First-principles data

Within r2SCAN meta-GGA, BSO4F (space group No. 146) is found to have a clamped-ion dielectric permittivity ε(∞) of 2.19, a frequency of the lowest-lying optic mode at the zone centre of 208 cm⁻¹ and a maximum zone-center phonon frequency with LO-TO splitting of 1454 cm⁻¹.
Al2BiLaO6 (space group No. 146) was studied in r2SCANh, where its clamped-ion dielectric permittivity ε(∞) equals 4.82, its frequency of the lowest-lying optic mode at the zone centre equals 75 cm⁻¹ and its maximum zone-center phonon frequency with LO-TO splitting equals 769 cm⁻¹.
ScHgCsSe3 (space group No. 63) was studied in HSEsol, where its clamped-ion dielectric permittivity ε(∞) equals 6.02, its frequency of the lowest-lying optic mode at the zone centre equals 33 cm⁻¹ and its maximum zone-center phonon frequency with LO-TO splitting equals 269 cm⁻¹.
Within r2SCAN+U, WUO6 (space group No. 1) is found to have a clamped-ion dielectric permittivity ε(∞) of 5.94, a frequency of the lowest-lying optical mode of 35 cm⁻¹, a maximum zone-center phonon frequency with LO-TO splitting of 994 cm⁻¹, a maximum principal value of the tungsten Born effective charge tensor of 11.34 e and a refractive index for light polarised along the slowest principal axis of 2.50.
In5Ta5O4(CN2)F20 (space group P4mm) was studied in HSE06 hybrid DFT, where its clamped-ion dielectric permittivity ε(∞) equals 2.68, its frequency of the lowest-lying optic mode at the zone centre equals 9 cm⁻¹ and its maximum zone-center phonon frequency with LO-TO splitting equals 2300 cm⁻¹.
Hg2MoO4 (space group P2/c) was studied in r2SCAN meta-GGA, where its clamped-ion dielectric permittivity ε(∞) equals 6.13.
silicon carbide (space group No. 180) was studied in r2SCANh, where its clamped-ion dielectric permittivity ε(∞) equals 9.65, its frequency of the lowest-lying optic mode at the zone centre equals 259 cm⁻¹ and its maximum zone-center phonon frequency with LO-TO splitting equals 907 cm⁻¹. Experiment gives SiC (3C, F-43m) an electronic permittivity of 6.38 (298 K).
TiZnCuCsS4 (space group No. 3) was studied in HSEsol, where its clamped-ion dielectric permittivity ε(∞) equals 4.25, its frequency of the lowest-lying optic mode at the zone centre equals 47 cm⁻¹ and its maximum zone-center phonon frequency with LO-TO splitting equals 477 cm⁻¹.